Calculated properties

At the DFT (PBEsol) level, wurtzite boron nitride (+3% (0001) biaxial strain) shows a perpendicular strain ε_⊥ along the (0001) normal of -0.329 %.

At the PET-OMat-S (machine-learned potential) level, monoclinic Cr2AlAs (P21, monoclinic) (+1.5% (100) biaxial strain) shows a mean atomic volume of 14 Å³ per atom.

According to DFT (PBEsol), double perovskite LiSr2ReO6 (Fm-3m, cubic) has a mean atomic volume of 12 Å³ per atom.

According to r2SCAN0, BaLa2TiO6 (R32) (at 4 GPa) has a theoretical smallest direct gap of 4.539 eV.

According to TPSS, orthorhombic CuSn4 (Ccce, orthorhombic) (remark: doubtful: it includes the strain energy of another functional's geometry) has an E_f of 0.0 eV/atom.

At the WC level, Mn6RuPd (P-6m2) (+0.75% biaxial strain in the (0001) plane) shows a density of electronic states g(E) within roughly 0.2 eV on either side of the Fermi level of 1.093 states/eV per atom.

At the SevenNet-0 (machine-learned potential) level, rhombohedral ordered Mg0.5Zn0.5SnO3 (R3, rhombohedral) shows a c44 of 38.55 GPa.

According to DFT (LDA), orthorhombic ordered Hf1.5Zr0.5N (Immm, orthorhombic) (remark: doubtful: it includes the strain energy of another functional's geometry) has an E_f of -1.7 eV/atom.